Computed values

compound  space group  system  theory  remark  result
MnPt5  Cmmm  -1% biaxial strain in the (010) plane  HISS  -  theoretical band-gap energy 0.0 eV
orthorhombic Mg3La2Cu  Pmm2  -  HSE06  -  average volume per atom 27 A^3/atom
tetragonal BaSnN2  P4/nmm  -  r2SCAN  -  average volume per atom 18 A^3/atom
cubic CdRhPdZn  F-43m  -  HSE06  -  theoretical band-gap energy 0.0 eV
hexagonal Au2C  P6_3/mmc  -  RPA@r2SCAN  doubtful: it includes the strain energy of another functional's geometry  formation energy per atom 1.5 eV per atom
cubic CdSc2O4  Fd-3m  -  CAM-B3LYP  -  theoretical band-gap energy 7.6 eV
TiSTe  P-3m1  -4.5% biaxial strain in the (0001) plane  r2SCAN+rVV10  -  near-Fermi-level density of states (DOS, window half-width ≈ 0.2 eV) 0.469 states/eV per atom; strain energy 40.73 meV per atom; mean biaxial stress (tension positive) -6.582 GPa
Mg2Sc6N  Fm-3m  -  HSE06  -  near-Fermi-level density of states (DOS, window half-width ≈ 0.2 eV) 0.544 states/eV per atom; polycrystalline shear modulus in the Voigt-Reuss-Hill approximation 49.69 GPa; Hill-averaged Young's modulus 118.8 GPa; c11 107.7 GPa; c12 43.56 GPa; c44 66.67 GPa
monoclinic In2GaAlP3Sb  Cm  -  HSE06  -  average distance from In to its 4 nearest neighbors 2.606 Å; average distance from Ga to its 4 nearest neighbors 2.470 Å
trigonal MgZn5O6  P-3m1  -  PBEsol  -  formation energy per atom -1.6 eV per atom
cubic sulfur hexafluoride  Im-3m  P = 8 GPa  r2SCAN+D3(BJ)  -  theoretical band-gap energy 7.6 eV
orthorhombic CaPdNiP2  F222  -  BEEF-vdW  -  near-Fermi-level density of states (DOS, window half-width ≈ 0.4 eV) 0.489 states/eV per atom